alpha-quartz SiO2, S_{O}-Hf_{Si}, in its lowest form at each charge
functional: hybrid DFT (HSE06)
remark: the supercell may bias an open shell's anisotropy; not checked against measurements
gradient of formation energy against tensile biaxial strain, (001) plane, charge +1, p-type limit (EF at VBM): -84 meV/%
rate of change of the formation energy with uniaxial-stress tensile strain along [100], q = +1, Fermi energy at the valence band edge, lowest value over orientations: -86 meV/%
formation energy change per unit tensile strain under [100] uniaxial stress, highest value over orientations, q = +1, EF at the valence band maximum: 47 meV/%

tetragonal rutile SnO2, Zn_{Sn}-Sb_{Sn}, in its lowest form at each charge
functional: HSEsol
remark: the supercell may bias an open shell's anisotropy; not checked against measurements
slope of the defect formation energy versus biaxial strain in the (001) plane (tensile positive) for charge state 0: 1 meV/%
strain derivative of the defect formation energy under uniaxial tension along [100], charge state 0: 0 meV/%